MoF2* → MoF* + F* on Mo(110) precovered with 10.7 C/nm² (supercell area of 1.12 nm²) was studied in rev-vdW-DF2 (remark: this method missed its lab check on clean surfaces' barriers; the layer has a lower arrangement that the search missed; the surface itself rearranges; the layer rearranges into a higher form than its reference, and a lower one may exist; may include a further rebuilding of the surface; the saddle is mainly another motion than the bond's breaking), where its transition-state destabilization relative to the clean surface, both energies referenced to the gas (positive = less stable) equals -2.64 eV.
Within rev-vdW-DF2, the reaction Ru(C6H6)(chd)* → Ru(C6H6)* + chd* on Ru(0001) precovered with 1.3 chd per nm² (1.59 nm² cell, chd: 1,3-cyclohexadiene) (remark: this method missed its lab check on clean surfaces' barriers; the search may have missed a lower arrangement of the layer; the clean surface's value is doubtful; only an estimate, as no saddle converged; it binds differently on the clean surface) is found to have a transition-state destabilization relative to the clean surface, both energies referenced to the gas (positive = less stable) of 2.52 eV.
the reaction RhCp(CO)2* → Rh(CO)2* + (Cp)* on Rh(111) precovered with 12.7 H per nm² (supercell area of 1.57 nm²) was studied in rev-vdW-DF2 (remark: this method missed its lab check on clean surfaces' barriers; DFT didn't follow the whole path; the clean surface's value is doubtful; it binds differently on the clean surface), where its transition-state destabilization relative to the clean surface, both energies referenced to the gas (positive = less stable) equals 0.76 eV.
Within rev-vdW-DF2, SiH(CH3)3* → Si(CH3)3* + H* on Ir(111) precovered with 11.6 F/nm² (supercell area of 1.03 nm²) (remark: this method missed its lab check on clean surfaces' barriers; the clean surface's value is doubtful; it binds differently on the clean surface) is found to have a transition-state destabilization relative to the clean surface, both energies referenced to the gas (positive = less stable) of -1.87 eV.
Within rev-vdW-DF2, the reaction Al(C2H5)3* → Al(C2H5)2* + C2H5* on Al-terminated θ-CuAl2(001) precovered with 1.1 dmap per nm² (1.83 nm² cell, dmap: 1-dimethylamino-2-propoxide) (remark: this method missed its lab check on clean surfaces' barriers; the saddle has no imaginary mode on a rigid slab; the saddle is mainly another motion than the bond's breaking; the clean surface's cell may differ in width) is found to have a transition-state destabilization relative to the clean surface, both energies referenced to the gas (positive = less stable) of 0.01 eV.
Within optB88-vdW//rev-vdW-DF2, the reaction Ni(iPr-amd)2* → Ni(CH3CH(CH3)NC(CH3)NC(CH3)CH3)(iPr-amd)* + H* on Al/Ni-terminated NiAl(110) precovered with 12.2 Al per nm² (1.64 nm² cell, iPr-amd: N,N'-diisopropylacetamidinate) (remark: the same calculation in rev-vdW-DF2 missed its lab check on clean surfaces' barriers; the surface itself rearranges; the clean surface was searched harder than the layer) is found to have a transition-state destabilization relative to the clean surface, both energies referenced to the gas (positive = less stable) of -1.56 eV.
Within optB88-vdW//rev-vdW-DF2, the reaction Mo(PF3)6* → Mo(PF3)5* + PF3* on Si-terminated tetragonal MoSi2(112) precovered with 15.7 Si per nm² (supercell area of 1.65 nm²) (remark: the same calculation in rev-vdW-DF2 missed its lab check on clean surfaces' barriers; the surface itself rearranges; the layer rearranges into a lower form than its reference; the search may have missed a lower arrangement of the layer; the layer is metastable; the clean surface's cell may differ in width) is found to have a transition-state destabilization relative to the clean surface, both energies referenced to the gas (positive = less stable) of -1.14 eV.